Task: estimate the PET-MAD-S 1.6 (machine-learned potential) result for ScAsTe (100) in P4/nmm, tetragonal (film thickness 5.8 Å).
Answer: surface energy 1.01 J/m2

Q: What does r²SCAN+SOC give for BaAuZn2Si (100) in I4mm, tetragonal (film thickness 8.8 Å)?
A: The surface energy is 0.84 J/m2.

Task: estimate the MACE-MPA-0 (machine-learned potential) result for the (010) surface of FePd2Ni6 in C2/m (7.1 Å film).
Answer: surface energy 2.21 J/m2

Task: estimate the HSE12s result for Y5Cu4Ga (110) in P4/mmm, tetragonal (film thickness 4.9 Å) (remark: doubtful: it includes the strain energy of another functional's geometry).
Answer: surface energy 1.12 J/m2